Computed values

## fluorinated monoclinic HfO2(-111) surface (18.3 F/nm²), surface Hf atom (bonded to 3 O and 3 F, and to N of the adsorbate; 2.2 Å below the adsorbate-free surface's top heavy atom) beside intact adsorbed aniline, coverage 0.76 × 10¹⁴ cm⁻²
PBEsol ΔSCF on r2SCAN+rVV10 geometries results
remark: its lab check passed, but had no case like this; the surface is metastable, as it has a lower form; a bond of the surface opens; less sure, as electrons probably drifted into a level that the hole pulls down; less sure for a transition metal in a compound
core-level Hf 4f7/2 binding-energy shift (relative to the substrate's own line): 0.59 eV